Computed values

| Formula | Symmetry | System | Theory | Interatomic distance between H and the 4th nearest of the oxygen atoms neighboring it or its starting position [Å] |
|---|---|---|---|---|
| monoclinic HfO2 | P21/c | H on O's site, threefold O site, charge -1, H relaxed off the site | GGA-PBEsol | 2.60 |